Crystal; Case; Method; Remark; Average phonon-defect scattering rate at 4 THz due to force-constant changes only [ns⁻¹]; Average phonon-defect scattering rate at 6 THz due to force-constant changes only [ns⁻¹]; Average phonon-defect scattering rate at 8 THz due to force-constant changes only [ns⁻¹]; Average phonon-defect scattering rate at 12 THz due to force-constant changes only [ns⁻¹]; Average phonon-defect scattering rate at 16 THz due to force-constant changes only [ns⁻¹]; Average phonon-defect scattering rate at 24 THz due to force-constant changes only [ns⁻¹]
cubic diamond (carbon); substitutional molybdenum dopant (MoC), charge state +2, off-center Mo, free-carrier scattering neglected, defect concentration 1×10²⁰ cm⁻³; HSE06 (partly with r2SCAN force constants) + T-matrix and Boltzmann transport; "the same calculation in r2SCAN missed its lab check on dopants that give free carriers; from a small supercell, whose images affect the defect strongly"; 0.42; 2.2; 7.9; 78; 180; 160